DFT results

HfTi6C2N5 (space group R3m, #160), (0001) in-plane biaxial strain of -1.2% by MACE-MPA-0 (machine-learned potential) -> cell volume per atom 9.9 Å³ per atom
NbWMo2Se8 (space group Pmm2) by PBE+D3(BJ) -> length of lattice vector a 3.317 Å, cell length b 12.61 Å, cell length c 5.746 Å, density 7.600 g cm⁻³, ⟨dNN⟩ 2.538 Å, shortest Mo–X distance (X in the first shell) 2.534 Å
Ba2AlNbSe6 (space group P4/mmm, #123) by PET-OMat-S (machine-learned potential) -> cell volume per atom 27.0 Å³ per atom
PbB2GeO6 (space group R-3, #148) by HSE06@PBE -> theoretical energy gap 5.21 eV
InGa3Te4 (space group P3m1), +3% biaxial strain in the (0001) plane, other dimensions held by PBE+D3(BJ) -> strain energy Es 13.12 meV per atom, mean in-plane stress (negative in compression) 2.170 GPa
TaSiC2 (space group R3m, #160), ε_[1-100] = -2.4%, uniaxial by r2SCAN -> avg. transverse strain εT 0.550 %
Mo9PtRuCu (space group P4mm, #99) by MACE-MPA-0 (machine-learned potential) (remark: without LO-TO splitting) -> top zone-centre optical mode 206 cm^-1
GaAl2H9 (space group P-3m1, #164) by revPBE+D3(BJ) -> theoretical energy gap 0.00 eV
BaSrZr2O6 (space group Cmcm, #63), (001) in-plane biaxial strain of +0.8% by PBE -> theoretical energy gap 3.39 eV
MgZnZr4O10 (space group Amm2, #38) by SevenNet-0 (machine-learned potential) -> softest optical mode frequency at q = 0 (negative if unstable) 65.52 cm^-1
Cu3Au-type TiZn3 by PBE+D2 -> DOS near EF (about ±0.2 eV) 0.771 states/eV per atom, avg. Fermi velocity vF 3.647 10⁵ m/s
GeSi2 (space group I-4m2, #119) by PBE -> softest optical mode frequency at q = 0 (negative if unstable) 98.59 cm^-1
ReMoO6 (space group P4/mmm, #123) by CHGNet 0.3.0 (machine-learned potential) (remark: without LO-TO splitting) -> top zone-centre optical mode 771 cm^-1
CuZr (space group Pm-3m, #221), (111) in-plane biaxial strain of -2% by EAM (force field) -> cell volume per atom 16.3 Å³ per atom
K2BiPb3 (space group R-3m, #166) by r2SCAN -> cell volume per atom 35.6 Å³ per atom
Al4Ga2PNAs4 (space group C222, #21) by LDA -> ΔHf -0.54 eV/atom